Computed values

C at the asymmetric 61.9° grain boundary (1 -5 5)/(-7 -1 1) (Σ17) in bcc Mo, lowest configuration found in the search, areal density 1.41 solute atoms/nm²; r²SCAN (remark: not checked against measurements); segregation energy per solute, mean, from its most favourable site in bulk Mo (negative if bound) -2.41 eV